Calculated properties

PBEsol gives rhombohedral CrTi3N4 in R-3m, #166 a lattice parameter along the a axis of 2.973 Å, a lattice parameter c of 28.41 Å, a crystallographic density Dx of 5.766 g/cm³, a mean nearest-neighbour distance of 2.078 Å and a minimum interatomic distance of 2.044 Å.
PBEsol predicts that orthorhombic SnHgCu2Se4 in Pmn21, #31 has a lattice parameter along the a axis of 8.195 Å, a b of 7.017 Å and a lattice parameter c of 6.710 Å.
HSE06 gives tetragonal LaSb2O4I in P4/mmm, #123 a lattice parameter along the a axis of 3.890 Å, a lattice parameter c of 9.613 Å, a crystallographic density Dx of 6.543 g/cm³, a mean nearest-neighbour distance of 2.393 Å and a mean interatomic distance between antimony and its 4 nearest neighbouring atoms of 2.182 Å.
PBEsol predicts that orthorhombic GaMg3 in Cmcm, #63 has a lattice parameter along the a axis of 3.299 Å, a b of 11.19 Å, a lattice parameter c of 8.843 Å, a crystallographic density Dx of 2.904 g/cm³, a mean nearest-neighbour distance of 2.842 Å and a mean interatomic distance between magnesium and its 12 nearest neighbouring atoms of 3.113 Å.